cubic YCu4In in F-43m, No. 216 by HSE06 with spin–orbit coupling => intrinsic carrier conc. (T = 300 K) 3.2e+19 per cm³, intrinsic carrier conc. (T = 600 K) 5.7e+19 per cm³, intrinsic carrier conc. (T = 900 K) 9.7e+19 per cm³